When YScGaN3 (space group P3m1) is calculated with PBEsol, the Debye temperature (elastic) is 544.1 K. When W2Ga3 (space group P4/m) is calculated with r²SCAN, the calculated E_gap is 0.00 eV.